DFT results

compound; symmetry; case; theory; remark; result
clean C54-TiSi2(001); -; "surface Ti atom (bonded to H and 7 Si, and to Si of the adsorbate; level with the adsorbate-free surface's top heavy atom) beside reacted Si2H6 (split into 2 × SiH3 (on Si and Ti)), coverage 0.64 per nm²"; r²SCAN on r²SCAN+rVV10 geometries; "the thin slab distorts; the surface is metastable, as it has a lower form; other products may be lower"; "Bader charge of Ti (ground state) 1.29 e; Bader charge of Ti (with the core hole, counting its charge) 0.88 e"
rutile TiO2; P4_2/mnm; interstitial H (H_{i}), charge +1; DFT (r2SCAN); -; "Bader charge of Ti (one atom 2.6 Å from the defect's centre) 2.33 e; Bader charge of O (one atom 2.9 Å from the defect's centre) -1.18 e; Bader charge of Ti (mean over 2 atoms 3.1 Å from the defect's centre) 2.34 e; Bader charge of O (mean over 2 atoms 3.2 Å from the defect's centre) -1.17 e; Bader charge of O (one atom 4.0 Å from the defect's centre) -1.16 e; Bader charge of O (mean over 2 atoms 4.2 Å from the defect's centre) -1.15 e"
single Ti atom on S-deficient freestanding monolayer 1H-NbS2, one S atom removed from the top surface; -; where it lands from above; rev-vdW-DF2; -; "Bader charge of Ti 1.01 e; Hirshfeld moment of Ti 0.00 μB; net spin moment 0 μB; shortest Ti-S distance 2.29 Å; shortest Ti-Nb distance 2.74 Å"
TiN(100) (clean surface); -; "surface Ti atom (bonded to 5 N, and to Cl of the adsorbate; level with the adsorbate-free surface's top heavy atom; one of 2 alike) beside the adsorbed product of the step MoO2Cl2 → MoO2Cl* + Cl*, coverage 0.86 per nm²"; r²SCAN on r²SCAN+rVV10 geometries; the product may have lower forms; "Bader charge of Ti (ground state) 1.85 e; Bader charge of Ti (with the core hole, counting its charge) 1.47 e; range of the initial-state Ti 2p3/2 shifts over the like atoms (highest less lowest) 0.24 eV"
Ti adatom on a free-standing 1T-PtS2 monolayer containing a single top-layer S vacancy; -; where it lands from above; r²SCAN+rVV10; -; "Bader charge of Ti 1.52 e; Hirshfeld moment of Ti 0.00 μB; net spin moment 0 μB; shortest Ti-Pt distance 2.39 Å"
TiN(111)/m-HfO2(001)/TiN(111) stack; -; "Ti atom (bonded to 3 N at 2.08 to 2.11 Å; in the electrode's outer plane) in a stack"; DFT (r2SCAN); one small model of the interface; Bader charge of Ti (ground state) 1.20 e
Mo2N (molybdenum nitride); I4_1/amd; Ti hopping between interstitial positions; DFT (r2SCAN); -; "Bader charge of Ti (at the transition state) 1.30 e; magnetic moment of Ti (at the transition state) 0.0 μB; relaxation volume (at the transition state) 19.9 Å³; shortest Ti-N distance (at the transition state) 1.96 Å; shortest Ti-Mo distance (at the transition state) 2.25 Å"
a-SiO2 between two TiN(001) contacts (1.7 extra O/nm²); -; "Ti atom (bonded to 5 N at 2.02 to 2.12 Å; 2.2 Å into the electrode from the electrode's outer plane) in a stack"; DFT (r2SCAN); one small model of the interface; Bader charge of Ti (ground state) 1.73 e
an extra Ti atom in amorphous Ta2N; -; relaxed from the largest voids, mean over sites; DFT (r2SCAN); a learned potential made the glass; "Bader charge of Ti (at rest) 1.35 e; Bader volume of Ti (at rest) 9.4 Å³; magnetic moment of Ti (at rest) 0.0 μB; distance from Ti to its nearest atom (at rest) 2.00 Å"
bare amorphous InGaZnO4; -; "Ti atom (in C6H18N3Ti; bonded to 3 N, and to O of the surface) of reacted Ti(NMe2)4 (split into C6H18N3Ti (on O and Zn) and C2H6N (on Ga)), coverage 0.86 per nm²"; r²SCAN on r²SCAN+rVV10 geometries; "one small patch, and a learned potential made the glass; other products may be lower; less sure, as electrons probably drifted into a level that the hole pulls down"; "Bader charge of Ti (with the core hole, counting its charge) 1.79 e; adsorbate's gain of Bader electrons with the core hole (which overstates the charge transfer) 0.46"
TiN(111)/orthorhombic Hf0.5Zr0.5O2/TiN(111) stack; -; "Ti atom (bonded to 3 O at 2.00 to 2.22 Å and 3 N at 2.06 to 2.07 Å; in the electrode's outer plane that the polarization points towards) in a stack"; DFT (r2SCAN); "one small model of the interface; the stack's own moments are left out"; Bader charge of Ti (ground state) 1.84 e
W2C (tungsten carbide); P-31m; Ti substitutional on W (TiW); DFT (r2SCAN); -; "Bader charge of Ti 1.50 e; magnetic moment of Ti 0.0 μB; relaxation volume -0.2 Å³; shortest Ti-C distance 2.11 Å"
gaseous tetraethoxotitanium (Ti(OEt)4); -; Ti atom (bonded to 4 O), isolated molecule; r²SCAN on r²SCAN+rVV10 geometries; -; "Bader charge of Ti (ground state) 2.23 e; Bader charge of Ti (with the core hole, counting its charge) 2.02 e"
InAs (indium arsenide); F-43m; Ti substituting for In at the (111) coherent twin boundary, a rotation twin, charge +1; DFT (r2SCAN); -; "Bader charge of Ti (on the site nearest the fault plane) 1.55 e; distance from Ti to its nearest atom (on the site nearest the fault plane) 2.489 Å; Bader charge of Ti (far from the fault) 1.55 e; distance from Ti to its nearest atom (far from the fault) 2.496 Å"
Ti adatom on a free-standing 1H-WS2 monolayer with two neighbouring V_S2 column vacancies, top and bottom S missing in each; -; where it lands; r²SCAN+rVV10; -; "Bader charge of Ti 1.17 e; Hirshfeld moment of Ti 0.00 μB; net spin moment 0 μB; shortest Ti-S distance 2.50 Å; shortest Ti-W distance 2.54 Å"
one Ti atom on unsupported 1H-MoS2 monolayer at 6% biaxial tensile strain with a closest pair of S vacancies split between the two faces; -; where it lands; r²SCAN+rVV10; -; "Bader charge of Ti 1.10 e; Hirshfeld moment of Ti 0.82 μB; net spin moment 0 μB; shortest Ti-Mo distance 2.56 Å; shortest Ti-S distance 2.57 Å"